* TaZrSi2 (R-3m), +2% biaxial strain in the (0001) plane: WC density of states at the Fermi level 0.554 states/eV per atom, mean in-plane stress, positive in tension 2.178 GPa
* NbTiS4 (Cmmm): DFT-PBEsol density of states at the Fermi level 0.485 states/eV per atom
* VHfSi2 (Cmmm), at the lattice parameters of TiVSi2: DFT-PBE density of states at the Fermi level 0.448 states/eV per atom, mean Fermi velocity 4.251 10⁵ m/s
* Mg3Hg (P63/mmc): PW91 (remark: doubtful: the k-mesh, or the interpolation on it, may be too coarse) density of states at the Fermi level 0.370 states/eV per atom
* simple cubic bismuth, at 0.5 gigapascals: PW91 density of states at the Fermi level 0.577 states/eV per atom, mean Fermi velocity 16.56 10⁵ m/s
* CoFeMn2 (P4/mmm): DFT-PBEsol (remark: doubtful) density of states at the Fermi level 0.887 states/eV per atom
* HfZr2CN2 (P3m1): revTPSS density of states at the Fermi level 0.310 states/eV per atom
* CuNi (P-6m2): DFT-PBEsol density of states at the Fermi level 0.742 states/eV per atom